Simulation summary

Y2MnFeGe2C (Cm, no. 8) was studied in r2SCAN, where its net magnetic moment μ equals 0.1 μB/atom.
TaFe2Pt8 (C2/m, no. 12) was studied in r2SCAN, where its plasma energy ħω_p equals 2.92 eV, its RMS Fermi velocity equals 2.73 ×10⁵ m/s, its resistivity–mean free path product (ρλ) equals 17.9 ×10⁻¹⁶ Ω m², its lowest plasma frequency ωp equals 2.74 eV, its maximum plasma energy ħω_p equals 3.03 eV and its figure of merit ρλ along the optimal transport axis equals 15.2 ×10⁻¹⁶ Ω m².
KIn(SeO4)2 (R-3, no. 148) was studied in r2SCAN, where its 3p orbital population per K atom (occupied states) equals 6.0, its band center ε_3p − E_VBM of occupied K states equals -10.58 eV, its 5s orbital population per In atom (occupied states) equals 0.5, its band center ε_5s − E_VBM of occupied In states equals -5.82 eV, its 5p orbital population per In atom (occupied states) equals 0.7 and its band center ε_5p − E_VBM of occupied In states equals -4.46 eV.
ordered Cr3Ga0.5Al0.5 (Pm-3, no. 200) was studied in r2SCAN, where its elastic modulus c11 equals 183 GPa, its elastic modulus c12 equals 43.6 GPa and its elastic modulus c44 equals 71.6 GPa.
Within r2SCAN+U+rVV10, Sr2CrO3Br (P4/nmm) is found to have a me* in the ab plane of 4.7 m_e and an electron mass parallel to the c-axis of 2.6 m_e.
Within r2SCAN, Zr2Fe3Ir (R-3m, no. 166) is found to have a modulus of rigidity (G) of 83.1 GPa, an elastic modulus of 213 GPa, a Poisson's ratio of 0.28, a volumetric mass density of 9.67 g/cc, a modulus of hydrostatic compression of 162 GPa and a universal anisotropy index A^U of 0.31.
Within r2SCAN+rVV10, Sr4As2Se (Fd-3m, no. 227) is found to have a K/μ of 3.70, a P-wave velocity VP of 3.52 km s⁻¹, a transverse wave speed cT of 1.57 km s⁻¹, an average sound speed v_avg of 1.77 km s⁻¹, a TD of 156 K and a κL,min of 0.33 W/(m K).
Within r2SCAN, CoTi5Se10 (P-1) is found to have a maximum integrated spin magnetization within an atomic sphere of 1.87 Bohr magnetons.
Within r2SCAN+U, HgNiGe2O6 (C2/c, no. 15) is found to have a mh* at 24° from [101] of 3.4 m_e, a hole eff. mass (b direction) of 6.4 m_e and a mh* at 10° from [10−1] of 9.2 m_e.
Within r2SCAN, PdPtB (P2/m) is found to have a volume of 13 Å³ per atom.
Within r2SCAN, Ru5PtAl6 (Immm) is found to have an unscreened Drude plasma energy of 5.59 eV, a smallest eigenvalue of the unscreened plasma frequency tensor of 5.07 eV, a lowest-energy plasmon of 23.23 eV, a percentage of solar radiation absorbed by an opaque slab of 39 %, a VLT (10 nm film) of 48 % and a spectral width of the indefinite-permittivity range of 0.00 eV.
BiCdO2At (P2_1/m, no. 11) was studied in r2SCAN+rVV10, where its electron DOS mass mde equals 0.52 m_e, its effective density of states in the conduction band at 300 K equals 9.4e+18 cm^-3, its energy separation to the next conduction band equals 1.44 eV, its hole mass equals 1.1 m_e, its hole DOS effective mass equals 2.3 m_e and its effective valence band density of states (300 K) equals 8.8e+19 cm^-3.
Within r2SCAN+rVV10, TaSe2 (P-1, no. 2) is found to have a D(EF) of 0.28 per eV per atom.
Mg2CdWN4 (Pmn21) was studied in r2SCAN, where its computed min. direct gap (incl. SOC) equals 3.18 eV.
Y2MgPd4Ga3 (P-4m2, no. 115) was studied in r2SCAN, where its wavelength of the reflectance dip equals 450 nm and its reflectance at the dip minimum equals 36 %.
CoPt5Sb (P4/mmm, no. 123) was studied in r2SCAN, where its (ρλ)_max (worst transport axis) equals 17.4 ×10⁻¹⁶ Ω m².